Computed values

Q: What does PBEsol ΔSCF on r²SCAN geometries give for sulfur incorporated on the phosphorus sublattice in GaP (charge +1, atom: Ga with 3 P at 2.34 Å and 1 S at 2.45 Å, 2.5 Å from the defect) (remark: such values missed their lab check, which had only other elements; one k-point can split like atoms by about 0.3 eV)?
A: The Ga 2p core-electron binding energy shift (ΔCEBE) relative to the pristine lattice is 0.63 eV.

Task: estimate the LAK ΔSCF on r²SCAN geometries result for the nearest metal to an H on metal at an O vacancy holding one H (charge -1; with two electrons trapped on metals) in non-crystalline Ga-Zn oxide of metal composition Ga:Zn = 1:1 (remark: not checked against measurements; a learned potential made the glass; without the cell's charged background, about 0.2 eV higher per unit of positive charge; some sites may ionize in a larger cell; some sites include a lasting rearrangement of the glass).
Answer: avg. ΔBE(Ga 2p) (11 Ga sites, vs. mean Ga BE of the defect-free film) -0.10 eV, min. ΔBE(Ga 2p) (11 Ga sites, vs. mean Ga BE of the defect-free film) -0.59 eV and Ga 2p BE shift vs. the defect-free film's Ga mean (highest of 11 sites occupied by Ga) 0.55 eV

Q: What does HSE06 ΔSCF on r²SCAN geometries give for a Ga atom (with a share of the trapped electrons; neighbours O at 1.84, 1.89 and 2.04 Å; H at 2.20 Å; nearest metal Ga at 2.39 Å; 1.92 Å from the defect) at an O vacancy holding one H (charge -1; as H on metal; the missing O was bonded to 3 Ga; nearest metals Ga at 1.9 Å, Ga at 2.0 Å, Ga at 2.5 Å, Ga at 2.9 Å and Zn at 3.0 Å) in non-crystalline Ga-Zn oxide of metal composition Ga:Zn = 5:1 (remark: not checked against measurements; a learned potential made the glass; metals trap two of the electrons; includes a lasting rearrangement of the glass; without the cell's charged background, about 0.2 eV higher per unit of positive charge)?
A: The ΔBE(Ga 2p) relative to the Ga mean in the defect-free film is -0.94 eV.

Task: estimate the PBEsol ΔSCF on HSE06 geometries result for a Ga atom (bonded to 4 N at 1.94 to 1.96 Å; 3.4 Å from the defect's centre; 1.6 Å into the GaN from the interface at the N face (000-1) of GaN) at interstitial H (charge +1; 2.8 Å into the GaN from the interface at the N face (000-1) of GaN) in a stack of coherently strained Al<sub>0.25</sub>Ga<sub>0.75</sub>N on GaN(0001) (remark: atoms' shifts narrowly missed their lab check; one small model of the interface; the alloy is an ordered stand-in).
Answer: Ga 2p core-level shift relative to the mean binding energy inside defect-free GaN 0.31 eV, initial-state Ga 2p CLS vs. the mean line of the defect-free GaN interior 0.29 eV and screening contribution to the Ga 2p core-level shift, referenced to the average inside the GaN without the defect 0.02 eV

Task: estimate the HSE06 ΔSCF on r²SCAN geometries result for cadmium incorporated on the gallium sublattice in GaAs (charge -1, atom: Ga with 4 As at 2.41 to 2.47 Å, 4.0 Å from the defect) (remark: such values missed their lab check, which had only other elements; one k-point can split like atoms by about 0.3 eV).
Answer: Ga 2p core-electron binding energy shift (ΔCEBE) relative to the pristine lattice -0.28 eV

Task: estimate the r²SCAN ΔSCF result for a Ga atom (neighbours O at 1.87, 1.92, 2.13 and 2.18 Å; H at 1.55 Å; nearest metal Ga at 2.87 Å; 1.55 Å from the defect) at an O vacancy holding one H (charge +1; as H on metal; the missing O was bonded to 2 In and 1 Ga; nearest metals Ga at 1.9 Å, In at 2.7 Å, Ga at 3.0 Å, Ga at 3.2 Å and In at 3.2 Å) in non-crystalline In-Ga oxide of metal composition In:Ga = 1:2 (remark: not checked against measurements; a learned potential made the glass; without the cell's charged background, about 0.2 eV higher per unit of positive charge).
Answer: ΔBE(Ga 2p) relative to the Ga mean in the defect-free film 0.09 eV

Task: estimate the r²SCAN ΔSCF result for a Ga atom (with a share of the trapped electrons; neighbours O at 1.90, 1.94 and 1.96 Å; nearest metal Ga at 2.45 Å; 2.54 Å from the defect) at interstitial H (charge -1; as a hydroxyl; nearest metals Ga at 2.4 Å, Ga at 2.5 Å, Ga at 2.7 Å, Ga at 2.9 Å and Ga at 3.2 Å) in Ga<sub>2</sub>O<sub>3</sub> with an amorphous structure (remark: not checked against measurements; a learned potential made the glass; metals trap two of the electrons; includes a lasting rearrangement of the glass; without the cell's charged background, about 0.2 eV higher per unit of positive charge).
Answer: ΔBE(Ga 2p) relative to the Ga mean in the defect-free film -0.44 eV